Computed values

[B3LYP-D4/C-PCM with no outer waters] [TeO(C6H4O2)(OH)3]⁻ in aqueous solution, octahedral, singlet, ligand bound by 2 phenolic O; ligand, in any protonation state: catecholate: highest harmonic wavenumber = 3738 cm-1
[r2SCAN+rVV10] atomic H adsorbed on bare MgO(100), coverage 0.71 per nm²: net Bader charge on the adsorbate = 0.28 e, vacuum level shift on adsorption = 0.75 eV, magnitude of the adsorbate's Hirshfeld spin moment = 0.16 μB
[HSE06] β-N4Si3 (P6_3/m, No. 176), Mn on the Si site (Mn_Si), charge 0, spin 3/2, about Cs symmetry, nucleus: Si with 4 N at 1.69 to 1.74 Å, 2.97 Å from the atom with the most spin, mean of 2 alike (remark: the isotropic part lacks core polarization): isotropic ²⁹Si hyperfine coupling a = -7.13 MHz, axial ²⁹Si hyperfine coupling b (A∥ = a + 2b) = -0.73 MHz
[RPBE//rev-vdW-DF2] CO adsorbed on the Ir(111) surface with 5.8 preadsorbed CO per nm², surface cell area 1.03 nm² (remark: the same calculation in rev-vdW-DF2 missed its lab check on clean surfaces): adsorption energy (negative if bound) = -1.43 eV, change in adsorption energy from the clean surface (positive if weaker) = 0.37 eV
[rev-vdW-DF2 on r2SCAN+rVV10 geometries] single Mn atom on freestanding pristine monolayer InSe (remark: the same calculation in r2SCAN+rVV10 missed its lab check; the top is a crossing of two electronic states; may not be converged): energy relative to the free atom (at the transition state for passing through) = -0.86 eV
[r²SCAN] amorphous oxide of In and Ga in the atomic ratio 1:1, In atom (bonded to 6 O; 3.48 Å from the defect) at an O vacancy holding one H (charge +1; as H on metal; the missing O was bonded to 1 In and 2 Ga; nearest metals Ga at 1.8 Å, In at 2.0 Å, Ga at 2.7 Å, Ga at 3.0 Å and In at 3.2 Å) (remark: such values missed their lab check, which had only other elements; a learned potential made the glass): quadrupole coupling C_Q of ¹¹⁵In = -268 MHz, field-gradient asymmetry η = 0.28
[ωB97M-V//ωB97X-D3(BJ)] loss of neutral FCO from CF3COF⁻ to form CF3⁻ in the gas phase, parent molecule: trifluoroacetyl fluoride (remark: not checked against measurements): dissociation energy at 0 K = 2.58 eV
[HSE06-D3(BJ) on r2SCAN+rVV10 geometries] one CO molecule on free-standing monolayer h-BN with a ten-atom hole (two fused rings) whose 8 rim atoms each carry one H, the relaxed defect's two sides differ, and one is called the upper (remark: r2SCAN+rVV10 missed its lab check on the few such cases measured; partly strain, at r2SCAN+rVV10's lattice constant): energy relative to the free gas (at the transition state for passing through) = 0.281 eV, barrier to pass through the sheet from its physisorption well on the upper side = 0.43 eV
[r2SCAN+rVV10] aluminum-doped Hf0.5Zr0.5O2 in the polar Pca2_1 phase, Al on 12.5% of cation sites with compensating V_O on 3.12% of O sites, (111) film, in-plane biaxial strain 0%, a single quasi-random Hf14Zr14Al4O62 configuration (remark: the polar phase is strongly distorted; a more distorted form of the stress-free polar phase is lower): effective coordination number of Al = 5.0, mean bond length of Al = 1.891 Å, effective coordination number of Hf = 6.4, mean bond length of Hf = 2.114 Å, effective coordination number of Zr = 6.3, mean bond length of Zr = 2.129 Å
[r2SCAN+rVV10] Al adatom on a freestanding 2H-WSe2 monolayer (remark: not checked against measurements): formation energy when neutral (from fcc Al) = 2.72 eV
[r2SCAN on r2SCAN+rVV10 geometries] Si28B6P4O75 glass (a borophosphosilicate with Si, B and P in the atomic proportions 14:3:2), one Kr atom, lowest-energy interstitial site of one cell, centre 2.9 Å from the nearest pristine host atom, shortest contact with the host Kr···O 3.12 Å (remark: not checked against measurements; the glass is a bond-switching model): solution energy (from the free gas, negative if bound) = 0.12 eV
[r2SCAN+rVV10] oxygen-deficient m-Hf0.5Zr0.5O2, S.G. P21/c, 1.56% of the oxygen sublattice vacant without charge compensation, epitaxially strained to the (001) plane of the polar phase at 0% biaxial strain, in its own lowest-energy orientation, single Hf16Zr16O63 SQS: density = 8.051 g/cm³, effective polar phonon frequency = 352 cm-1
[r2SCAN-D4//ωB97X-D3(BJ)] gaseous SbFCl, name: chlorofluoroantimony (remark: not checked against measurements): vertical ionization energy = 8.56 eV, adiabatic ionization energy = 8.49 eV, vertical electron affinity = 1.31 eV
[r2SCAN ΔSCF on r2SCAN+rVV10 geometries] clean anatase TiO2(001), surface O atom (bonded to 2 Ti; level with the surface's top heavy atom; one of 9 alike) (remark: the real surface's full reconstruction is left out): core-level O 1s binding energy (from the vacuum level, calibrated to one measured line) = 534.50 eV, core-level O 1s binding-energy shift (relative to the substrate's own line) = -0.62 eV, initial-state part of the O 1s shift (relative to the substrate's own line) = -0.70 eV, final-state (screening) part of the O 1s shift (relative to the substrate's own line) = 0.08 eV
[rev-vdW-DF2] solid Hf2(dmap)2(OiPr)6, molecular lattice, sp. gr. P-1, primitive-cell Z = 2, hypothetical packing borrowed from the Zr congener, ordered version of a disordered structure: density = 1.666 g/cm³
[r2SCAN+rVV10] O2 adsorbed on fluorinated monoclinic HfO2(-111), with 18.3 F per nm², coverage 0.76 per nm², intact (remark: the surface is metastable, as it has a lower form): shortest nonbonded distance from adsorbate O to surface Hf = 3.23 Å, largest change in O-O bond length on adsorption = 0.000 Å